BaPd3P [P4/nmm]; r2SCAN, from the optical spectrum; plasma energy of the free electrons: 2.96 eV
Li2CuZn3 [P-3m1]; r2SCAN; density: 5.80 g/cm³; energy above competing phases: 38 meV/atom; cohesive energy: 2.06 eV/atom; states at Fermi level: 0.25 per eV per atom
CdTaS2 [P63/mmc]; r2SCAN; density: 7.21 g/cm³; energy above competing phases: 34 meV/atom; cohesive energy: 4.67 eV/atom; states at Fermi level: 0.45 per eV per atom
YbCd2P2 [P-3m1]; r2SCAN; net moment: 0.00 μB per atom